First-principles data

HSEsol predicts that AlMn3Cr2 (P4/mmm) ((001) plane strained biaxially by -1.5%) has a DOS near E_F (about ±0.2 eV) of 0.258 states/eV per atom, an energy relative to the unstrained structure of 10.01 meV per atom and an average in-plane stress (tensile positive) of -9.846 GPa.

BEEF-vdW gives Pd2SiGe2 (Cm) a DOS near E_F (about ±0.2 eV) of 0.410 states/eV per atom.

HSE06 hybrid DFT gives PdCoSi2 (Pmc2_1) a DOS near E_F (about ±0.2 eV) of 0.141 states/eV per atom.

optB88-vdW predicts that WNb3 (Pm-3n) (applied [001]–[110] shear of +3.38%) has a DOS near E_F (about ±0.2 eV) of 1.217 states/eV per atom, an energy relative to the unstrained structure of -0.435 meV per atom and a tangential stress of -0.036 GPa.